Within r2SCAN meta-GGA, an In atom (with a share of the trapped electrons; neighbours O at 2.15, 2.27 and 2.28 Å; nearest metal In at 3.06 Å; 2.64 Å from the defect) at interstitial H (charge -1; as a hydroxyl; nearest metals Ga at 2.3 Å, Zn at 2.4 Å, In at 2.6 Å, Zn at 2.9 Å and In at 3.0 Å) in a-InGaZnO₄ at a low density of 4.75 g/cm³ (remark: a learned potential made the glass; metals trap two of the electrons, and in HSE06 such forms are almost never as stable as charge +1) is found to have a gain of s electrons in the atom's sphere (relative to the same atom without the defect) of 0.22.